Simulation summary

tetragonal WO₃ [P4/ncc] | r2SCANh | calculated max. energy gap near E_F: 2.004 eV | calculated energy gap between occupied and unoccupied states: 2.004 eV [expt.: WO3 (monoclinic, P21/c): band gap = 2.8 eV]
chromium oxide Cr₂O₃ [R3̄c] | PBEsol | calculated max. energy gap near E_F: 1.383 eV | calculated energy gap between occupied and unoccupied states: 1.383 eV [expt.: band gap = 3.3 eV (crystalline)]
scandium aluminum nitride Sc₂AlN₃ [Immm], Si(N) center (site 2 of 2), -1.5% biaxial strain in the (001) plane (cubic {110}), 6.67% Si substitution | PBEsol | calculated max. energy gap near E_F: 0.231 eV | calculated energy gap between occupied and unoccupied states: 0.000 eV
Ga3AlAs2P2 [P1] | r²SCAN | calculated max. energy gap near E_F: 1.671 eV | calculated energy gap between occupied and unoccupied states: 1.671 eV